Simulation summary

crystal & system & method & remark & apparent barrier (transition state vs. separated reactants) [eV] & reaction barrier from the adsorbed state [eV] & ΔE, separated reactants → adsorbed products [eV] & overall reaction energy, separated reactants to separated products [eV] \\
\hline
amorphous SiO$_2$ with 4.1×10¹⁴ OH/cm² & reaction [C2H3O2]* + HfCp2Cl2 → Cl* + [C2H3O2]Hf(C5H5)2Cl (HfCp2Cl2 = dichlorobis(cyclopentadienyl)hafnium) at a full inhibitor layer of acetic acid (bound by AcOH + OH* → C2H3O2* + H2O; 3.4 per nm²), less one molecule per cell,, 1.45 nm² supercell & ωB97M-V//r2SCAN+rVV10 & not checked against measurements; one patch of a glass that a learned potential made; the slab has a lower form & 1.31 & 2.38 & -0.26 & 0.48 \\